Computed values

CF2 on unpassivated, bare Au(111) (coverage 0.86 per nm², intact) was studied in rev-vdW-DF2 (remark: the real surface's reconstruction is left out), where its minimum C-Au distance between adsorbate C and surface Au equals 2.15 angstrom.